Calculated properties

When TiO2 in the rutile structure with Al on 2 of the Ti sites and 1 O site left vacant in 8 formula units (lowest-energy config. found, (001) film, -1% biaxial strain, SG Cm, ideal rutile axes a ≤ b, single-domain, 0 K, const. strain) is calculated with DFT (PBEsol) (remark: the same calculation in r2SCAN+rVV10 missed its lab check; undoped rutile TiO2 comes out much too soft), the through-thickness large-signal dielectric constant κ for a ±1 MV/cm field swing is 72.9, the field-induced polarization perpendicular to the film at 1 MV/cm, for the stiffer field polarity is 5.98 μC/cm² and the energy density ∫E dP on charging to 1 MV/cm in the stiffer of the two out-of-plane directions is 2.87 J/cm³. We ran DFT-LDA on perovskite CaTiO3 with 2 Ti replaced by Zr in a supercell of 8 formula units (one special quasirandom structure, stress-free geometry, space group P21, pseudocubic a ≤ b ≤ c, mechanically clamped single domain at 0 K) (remark: the same calculation in r2SCAN+rVV10 missed its lab check; functionals give different space groups; r2SCAN+rVV10 overestimates undoped CaTiO3's permittivity) and found that its dielectric constant along a between fields of ±1 MV/cm is 110, its induced dipole moment per unit volume along a at 1 MV/cm is 9.66 μC/cm² and its capacitive energy density at an a-axis electric field of 1 MV/cm is 3.75 J/cm³. We ran DFT (PBEsol) on a perovskite SrTiO3 supercell of 4 formula units with 1 Sr replaced by Ti and another 1 Sr removed (most stable configuration found, fully relaxed, P1 symmetry, pseudocubic a ≤ b ≤ c, clamped single-domain values at 0 K) (remark: the same calculation in r2SCAN+rVV10 missed its lab check; omits the quantum motion that keeps real SrTiO3 non-polar) and found that its εr along b between E = −1 and +1 MV/cm is 32.2, its P_ind along b (E = 1 MV/cm, stiffer sense) is 2.72 μC/cm², its Wst (1 MV/cm, E ∥ b, stiffer sense) is 1.35 J/cm³, its P(1 MV/cm) − P(0) along the softer sense of b is 2.80 μC/cm² and its energy-storage density W at E = 1 MV/cm (E ∥ b, softer polarity) is 1.41 J/cm³. We ran DFT-LDA on a rutile TiO2/GeO2 (101) superlattice (period of 2 + 1 cation planes, zero-stress cell, P21/c symmetry, axes of the ideal rutile cell, single domain, constant strain, T = 0 K) (remark: the same calculation in r2SCAN+rVV10 missed its lab check; undoped rutile TiO2 comes out much too soft) and found that its dielectric constant perpendicular to the layers from a finite difference between ±1 MV/cm is 34.8, its induced polarization P_ind (1 MV/cm, E ⊥ layers) is 2.99 μC/cm² and its capacitive energy density with an electric field of 1 MV/cm across the layers is 1.50 J/cm³. We ran DFT (PBEsol) on rutile TiO2 codoped with 1 Sc_Ti and 1 P_Ti per 8 f.u. (Cm symmetry, lowest in energy of the configurations tested, zero-stress cell, axes as in ideal rutile (a ≤ b), single domain at constant strain and 0 K) (remark: the same calculation in r2SCAN+rVV10 missed its lab check; the cell is polar, so this may be a frozen ferroelectric's response; undoped rutile TiO2 comes out much too soft) and found that its εr along b between E = −1 and +1 MV/cm is 130, its P_ind along b (E = 1 MV/cm, stiffer sense) is 9.38 μC/cm², its Wst (1 MV/cm, E ∥ b, stiffer sense) is 4.31 J/cm³, its P(1 MV/cm) − P(0) along the softer sense of b is 13.51 μC/cm² and its energy-storage density W at E = 1 MV/cm (E ∥ b, softer polarity) is 6.42 J/cm³. When perovskite-structured PbTiO3 ((001) epilayer, biaxial strain -2%, SG P4mm, pseudocubic a ≤ b, single domain, T = 0 K, const. strain) is calculated with DFT (PBEsol) (remark: the same calculation in r2SCAN+rVV10 missed its lab check; the cell is polar, so this may be a frozen ferroelectric's response), the through-thickness large-signal dielectric constant κ for a ±1 MV/cm field swing is 28.1, the field-induced polarization perpendicular to the film at 1 MV/cm, for the stiffer field polarity is 2.34 μC/cm² and the energy density ∫E dP on charging to 1 MV/cm in the stiffer of the two out-of-plane directions is 1.15 J/cm³. When (Ga, P) co-doped anatase TiO2 (1 Ga_Ti + 1 P_Ti in 8 f.u.) (most stable configuration found, cell and ions fully relaxed, P1 symmetry, ideal anatase axes (a ≤ b), single-domain response at fixed strain, T = 0 K) is calculated with DFT-LDA (remark: the same calculation in r2SCAN+rVV10 missed its lab check), the εr along b between E = −1 and +1 MV/cm is 31.4, the P_ind along b (E = 1 MV/cm, stiffer sense) is 2.68 μC/cm², the Wst (1 MV/cm, E ∥ b, stiffer sense) is 1.33 J/cm³, the P(1 MV/cm) − P(0) along the softer sense of b is 2.71 μC/cm² and the energy-storage density W at E = 1 MV/cm (E ∥ b, softer polarity) is 1.35 J/cm³. When the rutile phase of TiO2 ((111) layer at 25% of the full epitaxial strain imposed by MoO2, C2/c symmetry, ideal rutile setting with a ≤ b, single-domain response at constant strain and 0 K) is calculated with r2SCAN+rVV10 with PBEsol's Born charges and ε∞ (remark: this method missed its lab check; undoped rutile TiO2 comes out much too soft), the through-thickness large-signal dielectric constant κ for a ±1 MV/cm field swing is 221, the out-of-plane induced polarization at 1 MV/cm is 19.46 μC/cm² and the out-of-plane Wst at 1 MV/cm is 9.23 J/cm³. We ran DFT (PBEsol) on perovskite-structured SrTiO3 with 1 vacancy on the Sr sublattice and 1 on the O sublattice per 4 f.u. (most stable configuration found, fully relaxed, P1 symmetry, pseudocubic a ≤ b ≤ c, clamped single-domain values at 0 K) (remark: the same calculation in r2SCAN+rVV10 missed its lab check; functionals disagree on whether it's polar; seems to include a switch that may be irreversible; the cell is polar, so this may be a frozen ferroelectric's response; omits the quantum motion that keeps real SrTiO3 non-polar) and found that its differential permittivity along c averaged over fields from −1 to +1 MV/cm is 127, its polarization change ΔP from 0 to 1 MV/cm along the stiffer of the ±c directions is 3.33 μC/cm², its stored energy density U for a 1 MV/cm field in the less polarizable sense of the c axis is 1.52 J/cm³, its ΔPc at 1 MV/cm (E ∥ c, softer sense) is 18.94 μC/cm² and its stored energy density at 1 MV/cm along c (softer field polarity) is 2.81 J/cm³. When a (110) superlattice of rock-salt MgO and BeO (3 and 1 cation planes in turn, stress-free, space group Pm, pseudocubic axes a ≤ b, single domain at 0 K and fixed strain) is calculated with DFT (PBEsol) (remark: not checked against measurements; r2SCAN+rVV10 misses the rise in permittivity seen in real (Be,Mg)O films), the dielectric constant perpendicular to the layers from a finite difference between ±1 MV/cm is 8.49, the induced polarization P_ind (1 MV/cm, E ⊥ layers) is 0.66 μC/cm² and the capacitive energy density with an electric field of 1 MV/cm across the layers is 0.33 J/cm³. We ran DFT-LDA on rutile TiO2 with 2 Ti replaced by Sc and 2 O by F in a supercell of 8 formula units (lowest in energy of the configurations sampled, zero-stress P1 structure, undistorted rutile axes a ≤ b, monodomain at 0 K with strain held fixed) (remark: the same calculation in r2SCAN+rVV10 missed its lab check; the cell is polar, so this may be a frozen ferroelectric's response; undoped rutile TiO2 comes out much too soft) and found that its dielectric constant along a between fields of ±1 MV/cm is 65.3, its polarization change ΔP along a under 1 MV/cm applied in the dielectrically stiffer sense is 5.53 μC/cm², its energy stored per unit volume at 1 MV/cm along a, in the less easily polarised sense is 2.74 J/cm³, its induced dipole moment per unit volume along a at 1 MV/cm (softer bias polarity) is 5.85 μC/cm² and its dielectric energy density under 1 MV/cm applied in the more polarizable sense along a is 2.95 J/cm³. When Sr-site co-substituted SrTiO3 perovskite (1 La + 1 Li, 4-f.u. cell) (lowest-energy configuration found, relaxed at zero stress, space group Cm, pseudocubic axes a ≤ b ≤ c, single domain, clamped, 0 K) is calculated with DFT (PBEsol) (remark: the same calculation in r2SCAN+rVV10 missed its lab check; the cell is polar, so this may be a frozen ferroelectric's response; omits the quantum motion that keeps real SrTiO3 non-polar), the dielectric constant along a between fields of ±1 MV/cm is 85.6, the induced dipole moment per unit volume along a at 1 MV/cm is 7.49 μC/cm² and the capacitive energy density at an a-axis electric field of 1 MV/cm is 3.64 J/cm³. We ran r2SCAN+rVV10 with PBEsol's Born charges and ε∞ on a BaTiO3-based perovskite alloy with 1 Al on the Ti sublattice and 1 F on the O sublattice per 8 formula units (lowest-energy configuration found, relaxed at zero stress, space group Cm, pseudocubic axes a ≤ b ≤ c, single domain, clamped, 0 K) (remark: this method missed its lab check; seems to include a switch that may be irreversible; the cell is polar, so this may be a frozen ferroelectric's response) and found that its εr along b between E = −1 and +1 MV/cm is 171, its P_ind along b (E = 1 MV/cm, stiffer sense) is 6.94 μC/cm², its Wst (1 MV/cm, E ∥ b, stiffer sense) is 2.95 J/cm³, its P(1 MV/cm) − P(0) along the softer sense of b is 23.20 μC/cm² and its energy-storage density W at E = 1 MV/cm (E ∥ b, softer polarity) is 3.75 J/cm³. We ran DFT-LDA on TiO2 in the rutile structure with Bi on 2 of the Ti sites and 1 O site left vacant in 8 formula units (Cm symmetry, lowest in energy of the configurations tested, zero-stress cell, axes as in ideal rutile (a ≤ b), single domain at constant strain and 0 K) (remark: the same calculation in r2SCAN+rVV10 missed its lab check; the cell is polar, so this may be a frozen ferroelectric's response; undoped rutile TiO2 comes out much too soft) and found that its differential permittivity along c averaged over fields from −1 to +1 MV/cm is 39.5, its polarization change ΔP from 0 to 1 MV/cm along the stiffer of the ±c directions is 3.39 μC/cm², its stored energy density U for a 1 MV/cm field in the less polarizable sense of the c axis is 1.69 J/cm³, its ΔPc at 1 MV/cm (E ∥ c, softer sense) is 3.42 μC/cm² and its stored energy density at 1 MV/cm along c (softer field polarity) is 1.71 J/cm³. When Ti- and O-deficient SrTiO3 perovskite (1 V_Ti and 2 V_O in 4 formula units) (most stable configuration found, fully relaxed, P1 symmetry, pseudocubic a ≤ b ≤ c, clamped single-domain values at 0 K) is calculated with DFT (PBEsol) (remark: the same calculation in r2SCAN+rVV10 missed its lab check; functionals disagree on whether it's polar; seems to include a switch that may be irreversible; the cell is polar, so this may be a frozen ferroelectric's response; omits the quantum motion that keeps real SrTiO3 non-polar), the differential permittivity along c averaged over fields from −1 to +1 MV/cm is 119, the polarization change ΔP from 0 to 1 MV/cm along the stiffer of the ±c directions is 4.12 μC/cm², the stored energy density U for a 1 MV/cm field in the less polarizable sense of the c axis is 1.83 J/cm³, the ΔPc at 1 MV/cm (E ∥ c, softer sense) is 16.75 μC/cm² and the stored energy density at 1 MV/cm along c (softer field polarity) is 1.88 J/cm³. When a rutile TiO2/HfO2 (110) superlattice (1 and 1 cation planes in turn, stress-free, space group Pm, the ideal rutile cell's axes a ≤ b, single domain at 0 K and fixed strain) is calculated with DFT (PBEsol) (remark: the same calculation in r2SCAN+rVV10 missed its lab check; the cell is polar, so this may be a frozen ferroelectric's response; undoped rutile TiO2 comes out much too soft), the dielectric constant perpendicular to the layers from a finite difference between ±1 MV/cm is 45.6, the induced polarization P_ind (1 MV/cm, E ⊥ layers) is 3.95 μC/cm² and the capacitive energy density with an electric field of 1 MV/cm across the layers is 1.97 J/cm³. We ran DFT-LDA on perovskite SrTiO3 with 3 Ba for Sr in 4 formula units (lowest arrangement found, (111) film at 0% biaxial strain, space group Pm, pseudocubic axes a ≤ b ≤ c, single domain at 0 K and fixed strain) (remark: the same calculation in r2SCAN+rVV10 missed its lab check; for one orientation of the dopants; seems to include a switch that may be irreversible; the cell is polar, so this may be a frozen ferroelectric's response; omits the quantum motion that keeps real SrTiO3 non-polar) and found that its through-thickness large-signal dielectric constant κ for a ±1 MV/cm field swing is 363, its field-induced polarization perpendicular to the film at 1 MV/cm, for the stiffer field polarity is 21.66 μC/cm² and its energy density ∫E dP on charging to 1 MV/cm in the stiffer of the two out-of-plane directions is 4.12 J/cm³. When (In, P) co-doped anatase TiO2 (1 In_Ti + 1 P_Ti in 8 f.u.) (lowest-energy config. found, zero-stress cell, s.g. Cm, ideal-anatase axes a ≤ b, monodomain, const. strain, 0 K) is calculated with DFT (PBEsol) (remark: the same calculation in r2SCAN+rVV10 missed its lab check; the cell is polar, so this may be a frozen ferroelectric's response), the dielectric constant along a between fields of ±1 MV/cm is 45.3, the induced dipole moment per unit volume along a at 1 MV/cm is 3.93 μC/cm² and the capacitive energy density at an a-axis electric field of 1 MV/cm is 1.94 J/cm³. We ran DFT-LDA on the rutile phase of TiO2 (monodomain P42/mnm phase under (001) epitaxial strain of +1%, referred to ideal rutile axes a ≤ b, fixed-strain response at 0 K) (remark: the same calculation in r2SCAN+rVV10 missed its lab check; undoped rutile TiO2 comes out much too soft) and found that its through-thickness large-signal dielectric constant κ for a ±1 MV/cm field swing is 328, its out-of-plane induced polarization at 1 MV/cm is 28.95 μC/cm² and its out-of-plane Wst at 1 MV/cm is 11.74 J/cm³. When perovskite-phase CaTiO3 with 2 niobium substituted for titanium and 1 calcium vacancy for every 8 formula units (most stable configuration found, fully relaxed, P1 symmetry, pseudocubic a ≤ b ≤ c, clamped single-domain values at 0 K) is calculated with DFT-LDA (remark: the same calculation in r2SCAN+rVV10 missed its lab check; the cell is polar, so this may be a frozen ferroelectric's response; r2SCAN+rVV10 overestimates undoped CaTiO3's permittivity), the dielectric constant along a between fields of ±1 MV/cm is 104, the polarization change ΔP along a under 1 MV/cm applied in the dielectrically stiffer sense is 8.65 μC/cm², the energy stored per unit volume at 1 MV/cm along a, in the less easily polarised sense is 4.15 J/cm³, the induced dipole moment per unit volume along a at 1 MV/cm (softer bias polarity) is 9.52 μC/cm² and the dielectric energy density under 1 MV/cm applied in the more polarizable sense along a is 4.78 J/cm³. We ran r2SCAN+rVV10 with PBEsol's Born charges and ε∞ on perovskite SrTiO3 with 1 Sr replaced by Ba in a supercell of 4 formula units ((111) film at 0% biaxial strain, space group Pm, pseudocubic axes a ≤ b ≤ c, single domain at 0 K and fixed strain) (remark: this method missed its lab check; for one orientation of the dopants; seems to include a switch that may be irreversible; the cell is polar, so this may be a frozen ferroelectric's response; omits the quantum motion that keeps real SrTiO3 non-polar) and found that its through-thickness large-signal dielectric constant κ for a ±1 MV/cm field swing is 348, its field-induced polarization perpendicular to the film at 1 MV/cm, for the stiffer field polarity is 20.52 μC/cm² and its energy density ∫E dP on charging to 1 MV/cm in the stiffer of the two out-of-plane directions is 4.30 J/cm³. When TiO2 in the rutile structure with Al on 2 of the Ti sites and 1 O site left vacant in 16 formula units (energetically most favorable arrangement found, (110) epilayer strained to match RuO2, Cm space group, axes of the rutile parent cell with a ≤ b, single-domain fixed-cell response at 0 K) is calculated with DFT (PBEsol) (remark: the same calculation in r2SCAN+rVV10 missed its lab check; the rutile cell can't hold a distortion that may lower it; for one orientation of the dopants; the cell is polar, so this may be a frozen ferroelectric's response; undoped rutile TiO2 comes out much too soft), the through-thickness large-signal dielectric constant κ for a ±1 MV/cm field swing is 63.0, the field-induced polarization perpendicular to the film at 1 MV/cm, for the stiffer field polarity is 5.36 μC/cm² and the energy density ∫E dP on charging to 1 MV/cm in the stiffer of the two out-of-plane directions is 2.67 J/cm³. When TiO2 in the rutile structure with Al on 2 of the Ti sites and Li on 2 of the interstitial sites in 8 formula units (lowest in energy of the configurations sampled, zero-stress C2 structure, undistorted rutile axes a ≤ b, monodomain at 0 K with strain held fixed) is calculated with r2SCAN+rVV10 with PBEsol's Born charges and ε∞ (remark: this method missed its lab check; undoped rutile TiO2 comes out much too soft), the differential permittivity along c averaged over fields from −1 to +1 MV/cm is 53.5, the polarization change ΔP from 0 to 1 MV/cm along the stiffer of the ±c directions is 4.61 μC/cm², the stored energy density U for a 1 MV/cm field in the less polarizable sense of the c axis is 2.30 J/cm³, the ΔPc at 1 MV/cm (E ∥ c, softer sense) is 4.69 μC/cm² and the stored energy density at 1 MV/cm along c (softer field polarity) is 2.33 J/cm³. When anatase-phase TiO2 with 1 Be substituted for Ti and 1 O atom removed in a cell of 8 formula units (most stable configuration found, cell and ions fully relaxed, P1 symmetry, ideal anatase axes (a ≤ b), single-domain response at fixed strain, T = 0 K) is calculated with DFT (PBEsol) (remark: the same calculation in r2SCAN+rVV10 missed its lab check), the εr along b between E = −1 and +1 MV/cm is 31.8, the P_ind along b (E = 1 MV/cm, stiffer sense) is 2.71 μC/cm², the Wst (1 MV/cm, E ∥ b, stiffer sense) is 1.34 J/cm³, the P(1 MV/cm) − P(0) along the softer sense of b is 2.74 μC/cm² and the energy-storage density W at E = 1 MV/cm (E ∥ b, softer polarity) is 1.36 J/cm³. When the rutile phase of TiO2 ((101) film strained 50% of the way to the lattice of SnO2, space group P1, the ideal rutile cell's axes, single domain at 0 K and fixed strain) is calculated with DFT (PBEsol) (remark: the same calculation in r2SCAN+rVV10 missed its lab check; seems to include a switch that may be irreversible; undoped rutile TiO2 comes out much too soft), the through-thickness large-signal dielectric constant κ for a ±1 MV/cm field swing is 422, the field-induced polarization perpendicular to the film at 1 MV/cm, for the stiffer field polarity is 37.16 μC/cm² and the energy density ∫E dP on charging to 1 MV/cm in the stiffer of the two out-of-plane directions is 14.13 J/cm³. When B1 MgO (stress-free, space group Fm-3m, pseudocubic axes a ≤ b ≤ c, single domain at 0 K and fixed strain) is calculated with DFT-LDA (remark: not checked against measurements; r2SCAN+rVV10 misses the rise in permittivity seen in real (Be,Mg)O films), the differential permittivity along c averaged over fields from −1 to +1 MV/cm is 9.40, the polarization change ΔP along c under an applied field of 1 MV/cm is 0.74 μC/cm² and the volumetric capacitive energy density at 1 MV cm⁻¹ along c is 0.37 J/cm³. When Sr3Ti2O7 (Ruddlesden-Popper) ((001) film at -2% biaxial strain, space group Ccce, the ideal Ruddlesden-Popper cell's axes a ≤ b, single domain at 0 K and fixed strain) is calculated with r2SCAN+rVV10 with PBEsol's Born charges and ε∞ (remark: this method missed its lab check), the through-thickness large-signal dielectric constant κ for a ±1 MV/cm field swing is 34.6, the out-of-plane induced polarization at 1 MV/cm is 2.98 μC/cm² and the out-of-plane Wst at 1 MV/cm is 1.49 J/cm³. We ran r2SCAN+rVV10 with PBEsol's Born charges and ε∞ on perovskite SrTiO3 with 1 La for Sr and 1 Al for Ti in 4 formula units (lowest arrangement found, (001) film at +1% biaxial strain, space group P1, pseudocubic axes a ≤ b, single domain at 0 K and fixed strain) (remark: this method missed its lab check; for one orientation of the dopants; the cell is polar, so this may be a frozen ferroelectric's response; omits the quantum motion that keeps real SrTiO3 non-polar) and found that its through-thickness large-signal dielectric constant κ for a ±1 MV/cm field swing is 56.7, its field-induced polarization perpendicular to the film at 1 MV/cm, for the stiffer field polarity is 4.90 μC/cm² and its energy density ∫E dP on charging to 1 MV/cm in the stiffer of the two out-of-plane directions is 2.44 J/cm³. When perovskite SrTiO3 with 4 Sr replaced by Ca in a supercell of 8 formula units (one quasi-random cell, (110) film at +2% biaxial strain, space group P1, pseudocubic axes a ≤ b, single domain at 0 K and fixed strain) is calculated with DFT-LDA (remark: the same calculation in r2SCAN+rVV10 missed its lab check; the perovskite cell's tilts and polarity may come from its cation order; for one orientation of the dopants; the field probably drives it into or near another form; the cell is polar, so this may be a frozen ferroelectric's response; omits the quantum motion that keeps real SrTiO3 non-polar), the through-thickness large-signal dielectric constant κ for a ±1 MV/cm field swing is 137, the field-induced polarization perpendicular to the film at 1 MV/cm, for the stiffer field polarity is 7.47 μC/cm² and the energy density ∫E dP on charging to 1 MV/cm in the stiffer of the two out-of-plane directions is 3.60 J/cm³. We ran r2SCAN+rVV10 with PBEsol's Born charges and ε∞ on anatase TiO2 with 2 B for Ti and 1 O vacancy in 16 formula units (lowest arrangement found, stress-free, space group P-1, the ideal anatase cell's axes a ≤ b, single domain at 0 K and fixed strain) (remark: this method missed its lab check) and found that its dielectric constant along a between fields of ±1 MV/cm is 38.7, its induced dipole moment per unit volume along a at 1 MV/cm is 3.34 μC/cm² and its capacitive energy density at an a-axis electric field of 1 MV/cm is 1.67 J/cm³. We ran DFT (PBEsol) on TiO2 (rutile, 12 f.u.) with Ga-for-Ti substitution (×3) and interstitial Ga (×1) (lowest in energy of the configurations sampled, zero-stress P1 structure, undistorted rutile axes a ≤ b, monodomain at 0 K with strain held fixed) (remark: the same calculation in r2SCAN+rVV10 missed its lab check; the rutile cell can't hold a distortion that may lower it; undoped rutile TiO2 comes out much too soft) and found that its differential permittivity along c averaged over fields from −1 to +1 MV/cm is 90.5, its polarization change ΔP from 0 to 1 MV/cm along the stiffer of the ±c directions is 7.31 μC/cm², its stored energy density U for a 1 MV/cm field in the less polarizable sense of the c axis is 3.52 J/cm³, its ΔPc at 1 MV/cm (E ∥ c, softer sense) is 8.54 μC/cm² and its stored energy density at 1 MV/cm along c (softer field polarity) is 4.27 J/cm³. When perovskite SrTiO3 with 2 Gd for Sr and 1 Sr vacancy in 4 formula units (lowest arrangement found, stress-free, space group Pm, pseudocubic axes a ≤ b ≤ c, single domain at 0 K and fixed strain) is calculated with DFT (PBEsol) (remark: the same calculation in r2SCAN+rVV10 missed its lab check; the cell is polar, so this may be a frozen ferroelectric's response; omits the quantum motion that keeps real SrTiO3 non-polar), the differential permittivity along c averaged over fields from −1 to +1 MV/cm is 87.0, the polarization change ΔP along c under an applied field of 1 MV/cm is 7.61 μC/cm² and the volumetric capacitive energy density at 1 MV cm⁻¹ along c is 3.70 J/cm³.